Calculated properties

[PBE] cubic Au-Ga compound Au3Ga (Pm-3m): C44 = 20.07 GPa, Voigt-Reuss-Hill Poisson ratio ν_VRH = 0.448, longitudinal acoustic velocity (polycrystalline average) = 3.017 km/s, polycrystalline shear wave velocity = 0.927 km/s, Debye temperature from elastic constants = 120.3 K
[r2SCAN] orthorhombic platinum antimonide PtSb4 (Ccce): average DOS within approximately ±0.4 eV of the Fermi level = 0.539 states/eV per atom
[revPBE] tetragonal Mn2Na2PAs (P4mm), alternating spin-up and spin-down (110) planes: average DOS within approximately ±0.4 eV of the Fermi level = 0.753 states/eV per atom, largest local magnetic moment (spin contribution) = 2.365 μ_B
[PET-OMat-S (machine-learned potential)] cubic Pt-Zr compound PtZr (Pm-3m): G_H = 11.00 GPa, Young's modulus (Voigt–Reuss–Hill average) = 32.27 GPa, C11 = 163.4 GPa, C12 = 157.4 GPa, C44 = 24.22 GPa, Voigt-Reuss-Hill Poisson ratio ν_VRH = 0.466
[PBEsol] tin magnesium oxide Sn3MgO4, 2D form, biaxial in-plane strain ε = +0.75% (remark: doubtful): electron affinity = 2.18 eV
[MS2] tungsten(IV) telluride, 2D form: hole conductivity effective mass (directional harmonic mean) = 0.407 m_0, average in-plane Young's modulus Y_2D = 97.91 N/m
[r2SCAN] hexagonal potassium silver sulfide K5AgS3 (P-62m): conduction-band effective mass = 0.35 m_0
[PBE+D3(BJ)] tetragonal Fe4AsPCl2 (P4mm), FM: lattice parameter a = 3.437 Å, cell parameter along the c axis = 23.06 Å, ρ_calc = 4.879 g/cm3, mean nearest-neighbour (NN) spacing = 2.361 Å